DFT results

| compound | space group | system | method | remark | Epl of the lowest plasmon mode (best-conducting or average polarization) [eV] |
|---|---|---|---|---|---|
| TlBi2 | P6/mmm | - | r2SCAN, for the best-conducting or the mean polarisation | - | 11.59 |
| Mg2Hg | P4/nmm | - | r2SCAN, for the best-conducting or the mean polarisation | - | 10.46 |
| SrZn5 | P6/mmm | - | r2SCAN+rVV10, for the best-conducting or the mean polarisation | - | 11.69 |
| CaTaN2 | Fd-3m | wavelength: 555, thickness: 200 | PBEsol, for the best-conducting or the mean polarisation | - | 2.04 |
| SrPd2Cd2 | I4/mmm | - | r2SCAN, for the best-conducting or the mean polarisation | - | 6.33 |
| Rb2BiSe6 | R-3 | - | r2SCAN+rVV10, for the best-conducting or the mean polarisation | above a zero of ε1 at 0.42 eV that is too damped to count | 7.52 |
| YTe2 | P4/nmm | - | r2SCAN, for the best-conducting or the mean polarisation | - | 16.49 |
| Ni2AsPo2 | P63/mmc | - | r2SCAN+rVV10, for the best-conducting or the mean polarisation | - | 18.33 |